Calculated properties

CdI2-type FeI2, Ga_Fe, 1/8 substitution by rev-vdW-DF2 -> ΔE_sub -0.86 eV